1. substrate-free ZrO₂ film 5 cation layers thick, cut parallel to the (111) plane of the monoclinic P21/c crystal, with 1 × (O replaced by 2 Cl) on each face per 49 Å² cell: r2SCAN+rVV10 (remark: not checked against measurements; the k-mesh can miss a band edge) depth of the valence band maximum below the higher of the two surface vacuum levels 7.92 eV, surface ionization potential on the side where the vacuum level lies lower 7.55 eV, electron affinity (EA) at the higher-vacuum-level face 4.28 eV, electron affinity Eea of the termination with the lower vacuum energy 3.91 eV, theoretical band gap (counting any surface states) 3.64 eV
2. freestanding Hf₀.₅Zr₀.₅O₂ membrane with (011) faces and 8 cation layers, derived from the polar oIII polymorph (Pca2_1), polar axis c, Hf and Zr in alternate planes, at -1.5% biaxial strain, with 1 × (OH⁻ added on the positive face and H⁺ added on the negative face) per 36 Å² cell: HSE06 on r2SCAN+rVV10 geometries (remark: not checked against measurements; sensitive to the arrangement of H; the k-mesh can miss a band edge) ionisation potential at the positive polar surface 7.67 eV, ionization energy of the negative polar surface 6.59 eV, electron affinity of the positive polar surface 2.54 eV, electron affinity (negative polarization face) 1.45 eV, theoretical band gap (counting any surface states) 5.14 eV
3. a free-standing (110) film of 8 cation layers cut from monoclinic (P21/c) HfO2, with 4 H2O taken up on each face per 38 Å² cell: r2SCAN+rVV10 (remark: the same calculation in HSE06 missed its lab check; some molecules are loosely bound and turn easily; sensitive to the arrangement of H; the k-mesh can miss a band edge) bulk-referenced ionization potential (average of the two surfaces) 6.69 eV